Simulation summary

Within r2SCAN+rVV10//rev-vdW-DF2, Al(N(CH3)2)3Cl adsorbed on Al/Cu-terminated η2-CuAl(001) (axes b < c < a) (remark: the same calculation in rev-vdW-DF2 missed its lab check) is found to have a formation energy relative to Al(s), CH<sub>4</sub>(g), NH<sub>3</sub>(g), HCl(g) and H<sub>2</sub>(g) of 0.21 eV.
Fe on the B site in cubic boron arsenide (F-43m, No. 216) (total magnetic moment 5 μB for q = 0 and 4 μB for q = -1) was studied in DD-r2SCAN (remark: the spin is unsure), where its (0/−) acceptor level above the valence band equals 0.67 eV and its (0/−) acceptor level below the conduction band equals 1.21 eV.
the reaction SiH2I2* → SiHI2* + H* on Si-terminated IrSi(011) (axes b < a < c) precovered with 4.4 PF3 per nm² (periodic surface cell of 1.57 square nanometres) was studied in harmonic transition-state theory on rev-vdW-DF2 (remark: this method missed its lab check on clean surfaces' barriers; an adsorbed state may be short-lived; the barrier may be too low, as DFT didn't follow the whole path), where its log₁₀(k_−1/s⁻¹), reverse step, per site with θ = 1 for each reacting adsorbate, T = 300 °C equals 1.3.
A Zn atom (bonded to 4 O; 2.87 Å from the defect) at interstitial H (charge -1; as a hydroxyl; nearest metals Zn at 2.4 Å, In at 2.5 Å, Zn at 2.8 Å, Zn at 2.8 Å and Zn at 2.9 Å) in amorphous In-Zn oxide (In:Zn = 2:1) was studied in r²SCAN (remark: such values missed their lab check; a learned potential made the glass; it may ionize in a larger cell; metals trap two of the electrons, and in HSE06 such forms are almost never as stable as charge +1; includes a lasting rearrangement of the glass), where its QCC C_Q for Zn-67 equals 11.3 MHz and its quadrupolar asymmetry equals 0.50.
An ordered alloy with Ni substituting for 1 of 16 Mo atoms in molybdenum (Im-3m, No. 229) (neutral Mo<sub>15</sub>Ni supercell, space group Pm-3m, uniaxial tension along [100], transverse stresses relaxed) was studied in r²SCAN (remark: not checked against measurements; earlier instabilities weren't tested), where its tensile σ<sub>ideal</sub> (first true-stress peak) equals 25.4 GPa, its engineering strain at the peak of the tensile stress–strain curve equals 12.5 % and its relative change in ideal tensile strength (ITS) compared with the undoped material equals -19.5 %.
V_As near the interface of coherently strained In<sub>0.5</sub>Ga<sub>0.5</sub>As on InP(001) (d<sub>int</sub> = 3.7 Å in In<sub>0.5</sub>Ga<sub>0.5</sub>As (interface #1), 1NN shell: 2 Ga, 2 In) was studied in HSE (remark: one site in one model; one charge is only metastable; not converged with the cell's size; this method missed its lab check; includes rebonding), where its optical (vertical) defect level for charge -2 → -1, referenced to the valence band edge of In<sub>0.5</sub>Ga<sub>0.5</sub>As equals 0.65 eV, its Franck-Condon relaxation energy in charge state -1 after the vertical transition from -2 equals 0.53 eV and its mass-weighted displacement ΔQ between charge states -1 and -2 equals 8.8 amu^½ Å.
substitutional gold on an titanium site in a-Ti<sub>35</sub>Al<sub>15</sub>N<sub>50</sub> (arithmetic mean over sites) was studied in PBEsol on r2SCAN geometries (remark: not checked against measurements; a learned potential made the glass), where its energy of substitution with Au and Ti chemical potentials taken from the bulk elements equals 4.10 eV.
Within r²SCAN, an O atom (bonded to 3 Ga; 2.59 Å from the defect) at interstitial H (charge -1; as H on metal; nearest metals Ga at 1.8 Å, In at 2.0 Å, In at 2.7 Å, Ga at 3.2 Å and In at 3.4 Å) in amorphous InGaO_x (In/Ga = 1/2) (remark: not checked against measurements; a learned potential made the glass; usually not the lowest form at this charge; without the cell's charged background, about 0.2 eV higher per unit of positive charge; with the core hole its sign may differ) is found to have an initial-state O 1s core-level binding energy shift relative to the O average in the defect-free film of 0.00 eV and an initial-state ΔBE(O 1s) vs. the same atom without the defect of -0.22 eV.